DFT results

crystal  space group  theory  result
Ca2Ni4SbAs3  P-4m2  r2SCAN  electrons per atom (filled shells, As 4s) 1.7; band centre from the Fermi level (filled shells, As 4s) -11.70 eV; electrons per atom (filled shells, As 4p) 4.1; band centre from the Fermi level (filled shells, As 4p) -4.04 eV
Co2(PO4)(OH)  Pnnm  r2SCAN+U  electrons per atom (filled shells, O 2p) 5.1; band centre from the valence band top (filled shells, O 2p) -4.13 eV
Ba2HfIrO6  Fm-3m  r2SCAN  electrons per atom (filled shells, O 2p) 5.0; band centre from the Fermi level (filled shells, O 2p) -3.82 eV
CsLaSeS  R3m  r2SCAN+rVV10  electrons per atom (filled shells, Cs 5p) 6.0; band centre from the valence band top (filled shells, Cs 5p) -7.75 eV; electrons per atom (filled shells, La 5d) 1.7; electrons per atom (filled shells, La 4f) 0.2; band centre from the valence band top (filled shells, La 4f) -0.58 eV; electrons per atom (filled shells, Se 4p) 4.9
Sc6HfAl  P4/mmm  r2SCAN  electrons per atom (filled shells, Sc 3d) 1.8; band centre from the Fermi level (filled shells, Sc 3d) -1.01 eV; electrons per atom (filled shells, Hf 5d) 3.2; band centre from the Fermi level (filled shells, Hf 5d) -0.98 eV; electrons per atom (filled shells, Al 3p) 2.8; band centre from the Fermi level (filled shells, Al 3p) -1.84 eV
SmScGe  I4/mmm  r2SCAN  electrons per atom (filled shells, Ge 4p) 3.3; band centre from the Fermi level (filled shells, Ge 4p) -2.12 eV
ZnAl2Se4  I-4  r2SCAN  electrons per atom (filled shells, Zn 3d) 10; band centre from the valence band top (filled shells, Zn 3d) -6.12 eV; electrons per atom (filled shells, Al 3p) 1.7; electrons per atom (filled shells, Se 4p) 4.7; band centre from the valence band top (filled shells, Se 4p) -2.09 eV
TlNpSnBr6  P-31c  r2SCAN+U  electrons per atom (filled shells, Tl 6s) 2.0; band centre from the valence band top (filled shells, Tl 6s) -4.28 eV; electrons per atom (filled shells, Tl 6p) 0.7; electrons per atom (filled shells, Np 6d) 1.7; electrons per atom (filled shells, Np 5f) 4.2; band centre from the valence band top (filled shells, Np 5f) -0.40 eV